Crystal, Symmetry, Case, Functional, Remark, Result, experiment
monoclinic manganese(II) carbonate (MnCO₃), "P2/c, monoclinic", -, r2SCAN meta-GGA, not the ground state, lattice constant a 3.807 Å; lattice constant b 4.782 Å; lattice constant c 6.083 Å, -
trigonal RbFeS₂O₈, "P-3, trigonal", "fluorine substituting for oxygen (F_O) (4-fold site), 1 in 24", r2SCAN meta-GGA, not the ground state, lattice constant a 4.935 Å; lattice constant c 8.176 Å; mean distance from the doped site to its nearest neighbour 1.603 Å; change in volume per atom 0.845 %, -
trigonal ZrPt₂S₃Se₃, "P3m1, trigonal", "arsenic substituting for selenium (As_Se) (site 2 of 3), 1 in 12", r²SCAN+D3(BJ), -, lattice constant a 3.675 Å; lattice constant c 16.06 Å; mean distance from the doped site to its 3 nearest neighbours 2.464 Å; change in volume per atom -2.196 %, -
monoclinic Y₂NiAl₄Si₂, "C2/m, monoclinic", -, r2SCAN meta-GGA, -, lattice constant a 5.799 Å; lattice constant b 5.799 Å; lattice constant c 10.02 Å, -
TaRuP, Pnma, -, r2SCAN meta-GGA, -, lattice constant a 6.299 Å; lattice constant b 3.710 Å; lattice constant c 7.165 Å, -
rhombohedral TiSn₃S₇Se, "R3m, rhombohedral", -, r2SCAN meta-GGA, -, lattice constant a 7.450 Å; lattice constant c 17.48 Å, -
MgZnO2, P3m1, -, r2SCAN meta-GGA, -, lattice constant a 3.261 Å; lattice constant c 5.127 Å, -
hexagonal SrPd₂Al, "P6₃/mmc, hexagonal", -, r2SCAN meta-GGA, -, lattice constant a 4.346 Å; lattice constant c 10.79 Å, -
Pt2In3, P-3m1, "Bi substituting for In (6-fold site), 1 in 18", DFT (PBEsol), -, lattice constant a 4.581 Å; lattice constant c 5.550 Å; mean distance from the doped site to its 6 nearest neighbours 2.898 Å; change in volume per atom 1.818 %, -
monoclinic Co₃Pt₄Ni₂, "C2/m, monoclinic", -, r2SCAN meta-GGA, -, lattice constant a 8.137 Å; lattice constant b 3.796 Å; lattice constant c 7.870 Å; density 15.25 g/cm³; mean distance to the nearest neighbour 2.565 Å; β of the conventional cell 105.7 °, -
hexagonal Ru₂Co, "P-6m2, hexagonal", -, r2SCAN meta-GGA, -, lattice constant a 2.662 Å; lattice constant c 12.44 Å; density 11.36 g/cm³; mean distance to the nearest neighbour 2.569 Å; shortest distance between two atoms 2.549 Å, -
Zn3Ta2O8, C2/c, "Lu substituting for Ta, 1 in 4", DFT (PBEsol), -, lattice constant a 8.927 Å; lattice constant b 8.454 Å; lattice constant c 9.660 Å; mean distance from the doped site to its 6 nearest neighbours 2.169 Å; change in volume per atom 2.163 %, -
Nb3B4, C2/m, "Se substituting for B (9-fold site), 1 in 20", r2SCAN meta-GGA, -, lattice constant a 4.614 Å; lattice constant b 14.18 Å; lattice constant c 3.191 Å; mean distance from the doped site to its 2 nearest neighbours 2.167 Å; change in volume per atom 2.999 %, -
trigonal TiTa₂V₃C₃, "P3m1, trigonal", "tungsten substituting for vanadium (W_V) (site 1 of 3), 1 in 12", r2SCAN meta-GGA, -, lattice constant a 2.996 Å; lattice constant c 14.19 Å; mean distance from the doped site to its 3 nearest neighbours 2.097 Å; change in volume per atom 0.538 %, -
4H-Ag, P63/mmc, "Zn substituting for Ag (site 2 of 2), 1 in 36", r2SCAN meta-GGA, -, lattice constant a 2.899 Å; lattice constant c 9.477 Å; mean distance from the doped site to its 12 nearest neighbours 2.871 Å; change in volume per atom -0.490 %, -
cubic Y₃AlC, "Pm-3m, cubic", -, r2SCAN meta-GGA, -, lattice constant a 4.888 Å, a = 4.89 Å (perovskite)